Relaxed structures from a DFT study of the etch step (*O)2SiF2 + HF(g) + HF(g) → (*O)SiF3 + *OH + HF(g) (HF breaking the Si-O back bond, with a second HF as the proton's relay; once the site has reacted with 1 HF) on α-quartz SiO2(10-10) with 7.6 vicinal silanols per nm²

They can include metastable forms, forms that only their symmetry keeps from distorting, and reference structures, such as a clean host or a free molecule. Many lattices were held, and may come from another functional. Learned potentials proposed many of the starting structures, and made any amorphous part.

A slab (3 F, 21 H, 69 O and 30 Si atoms), relaxed in r2SCAN+rVV10 with the first 50 atoms held:
123
Lattice="11.1211 0 0 0.9374 11.7659 0 0 0 25" pbc="T T F"
O 2.27 1.44 6
O 9.13 3.794 6
O 4.869 6.147 6
O 11.729 8.5 6
O 7.468 10.853 6
H 9.507 0.821 6.15
H 1.326 1.627 6.058
H 5.245 3.174 6.15
H 8.186 3.98 6.058
H 0.985 5.527 6.15
H 3.925 6.333 6.058
H 7.845 7.88 6.15
H 10.785 8.686 6.058
H 3.584 10.234 6.15
H 6.524 11.04 6.058
O 10.154 1.363 6.607
O 5.893 3.716 6.607
O 1.633 6.069 6.607
O 8.493 8.422 6.607
O 4.232 10.776 6.607
Si 2.844 0.477 7.166
Si 9.704 2.83 7.166
Si 5.443 5.183 7.166
Si 1.182 7.536 7.166
Si 8.042 9.889 7.166
O 4.239 1.069 7.729
O 11.099 3.422 7.729
O 6.838 5.776 7.729
O 2.577 8.129 7.729
O 9.437 10.482 7.729
O 1.736 0.404 8.335
O 8.596 2.757 8.335
O 4.335 5.111 8.335
O 11.195 7.464 8.335
O 6.935 9.817 8.335
O 6.589 1.14 8.897
O 2.328 3.493 8.897
O 9.188 5.846 8.897
O 4.928 8.199 8.897
O 11.788 10.553 8.897
Si 5.005 1.33 9.123
Si 0.744 3.684 9.123
Si 7.604 6.037 9.123
Si 3.343 8.39 9.123
Si 10.203 10.743 9.123
Si 8.002 1.723 9.425
Si 3.741 4.076 9.425
Si 10.601 6.429 9.425
Si 6.34 8.782 9.425
Si 2.079 11.135 9.425
O 9.009 0.484 9.651
O 4.745 2.837 9.651
O 0.489 5.192 9.652
O 7.343 7.542 9.654
O 3.077 9.89 9.664
O 4.459 0.272 10.206
O 11.322 2.633 10.225
O 7.062 4.988 10.219
O 2.802 7.344 10.232
O 9.612 9.687 10.191
O 0.945 0.149 10.821
O 7.807 2.504 10.82
O 3.594 4.875 10.825
O 10.388 7.215 10.813
O 6.077 9.549 10.82
Si 0.706 1.643 11.404
Si 7.535 3.991 11.393
Si 3.217 6.326 11.407
Si 9.975 8.671 11.384
Si 5.802 11.035 11.411
O 2.104 2.218 11.983
O 8.904 4.542 12.059
O 7.191 11.559 12.059
O 4.455 6.987 12.241
O 11.236 9.253 12.196
O 8.675 8.508 12.33
O 1.952 6.219 12.408
O 10.685 1.571 12.539
O 6.334 3.935 12.462
O 4.644 11.05 12.53
H 3.946 10.381 12.567
H 2.608 8.277 13.035
O 9.609 11.694 13.061
O 4.415 2.324 13.265
Si 7.108 0.184 13.357
Si 2.815 2.511 13.415
O 11.185 4.644 13.406
O 6.847 6.922 13.398
O 2.477 9.174 13.368
Si 9.596 4.881 13.482
Si 5.855 2.937 13.647
Si 5.275 7.152 13.625
Si 8.299 7.619 13.63
Si 0.899 9.541 13.575
Si 10.051 0.585 13.66
Si 1.529 5.268 13.672
O 6.909 1.723 13.785
O 2.583 4.066 13.814
O 9.374 6.44 13.835
O 11.989 11.104 13.94
O 5.096 8.665 14.203
H 2.369 0.678 14.638
O 2.178 1.62 14.592
O 7.526 11.021 14.619
O 9.002 3.938 14.67
O 4.734 6.108 14.756
O 11.462 8.591 14.78
H 8.067 4.014 14.931
H 8.062 9.433 14.917
O 9.78 1.335 15.048
H 9.54 2.28 15.016
O 1.716 6.156 15.014
H 3.801 6.159 15.039
O 8.436 8.524 14.962
H 10.52 8.615 15.021
O 5.981 3.724 15.058
H 5.507 4.579 15.11
H 1.225 7 15.09
F 4.014 10.796 15.309
Si 4.59 9.355 15.549
H 7.468 11.477 15.466
F 3.476 8.499 16.248
F 5.778 9.522 16.563

A slab (3 F, 21 H, 69 O and 30 Si atoms), relaxed in r2SCAN+rVV10 with the first 50 atoms held:
123
Lattice="11.1211 0 0 0.9374 11.7659 0 0 0 25" pbc="T T F"
O 2.27 1.44 6
O 9.13 3.794 6
O 4.869 6.147 6
O 11.729 8.5 6
O 7.468 10.853 6
H 9.507 0.821 6.15
H 1.326 1.627 6.058
H 5.245 3.174 6.15
H 8.186 3.98 6.058
H 0.985 5.527 6.15
H 3.925 6.333 6.058
H 7.845 7.88 6.15
H 10.785 8.686 6.058
H 3.584 10.234 6.15
H 6.524 11.04 6.058
O 10.154 1.363 6.607
O 5.893 3.716 6.607
O 1.633 6.069 6.607
O 8.493 8.422 6.607
O 4.232 10.776 6.607
Si 2.844 0.477 7.166
Si 9.704 2.83 7.166
Si 5.443 5.183 7.166
Si 1.182 7.536 7.166
Si 8.042 9.889 7.166
O 4.239 1.069 7.729
O 11.099 3.422 7.729
O 6.838 5.776 7.729
O 2.577 8.129 7.729
O 9.437 10.482 7.729
O 1.736 0.404 8.335
O 8.596 2.757 8.335
O 4.335 5.111 8.335
O 11.195 7.464 8.335
O 6.935 9.817 8.335
O 6.589 1.14 8.897
O 2.328 3.493 8.897
O 9.188 5.846 8.897
O 4.928 8.199 8.897
O 11.788 10.553 8.897
Si 5.005 1.33 9.123
Si 0.744 3.684 9.123
Si 7.604 6.037 9.123
Si 3.343 8.39 9.123
Si 10.203 10.743 9.123
Si 8.002 1.723 9.425
Si 3.741 4.076 9.425
Si 10.601 6.429 9.425
Si 6.34 8.782 9.425
Si 2.079 11.135 9.425
O 9.006 0.482 9.649
O 4.744 2.834 9.656
O 0.481 5.186 9.653
O 7.349 7.545 9.656
O 3.084 9.897 9.664
O 4.451 0.262 10.184
O 11.323 2.616 10.215
O 7.035 4.977 10.194
O 2.758 7.343 10.211
O 9.712 9.7 10.251
O 1 0.151 10.841
O 7.795 2.497 10.821
O 3.551 4.873 10.813
O 10.41 7.205 10.821
O 6.073 9.553 10.816
Si 0.682 1.651 11.419
Si 7.499 3.988 11.376
Si 3.186 6.335 11.401
Si 10.121 8.673 11.423
Si 5.711 11.021 11.404
O 8.858 4.565 12.031
H 3.579 11.098 11.986
O 2.042 2.24 12.059
O 4.501 6.962 12.106
O 11.457 9.147 12.222
O 7.035 11.5 12.188
O 6.299 3.913 12.441
O 1.966 6.178 12.441
O 8.854 8.587 12.421
O 4.447 11.057 12.41
O 10.619 1.533 12.503
O 9.509 11.705 13.015
O 6.911 6.933 13.174
O 4.361 2.375 13.301
O 11.147 4.589 13.302
Si 7.027 0.178 13.404
Si 9.574 4.862 13.448
Si 5.343 7.212 13.448
Si 2.763 2.531 13.491
Si 9.946 0.588 13.634
Si 8.324 7.602 13.587
Si 5.814 2.962 13.658
Si 1.455 5.264 13.687
Si 0.776 9.502 13.741
O 6.825 1.713 13.827
O 2.487 4.056 13.949
O 9.374 6.415 13.85
O 5.126 8.753 13.913
O 11.842 11.094 13.954
O 2.334 9.115 14.068
H 5.812 9.215 14.406
O 2.194 1.543 14.631
O 8.96 3.922 14.63
O 4.855 6.178 14.621
H 2.58 0.664 14.715
O 7.533 11.011 14.707
O 11.083 8.621 14.832
H 8.032 4.033 14.905
H 8.011 9.415 14.894
O 9.663 1.354 15.008
H 9.439 2.306 14.969
O 5.979 3.786 15.043
H 5.546 4.668 15.045
O 1.404 6.155 15.031
O 8.253 8.463 14.965
H 10.134 8.698 15.034
H 0.815 6.929 15.059
H 4.12 6.462 15.181
F 4.094 10.667 15.384
Si 3.049 9.483 15.459
H 7.553 11.474 15.552
F 3.709 8.236 16.16
F 1.978 9.998 16.49
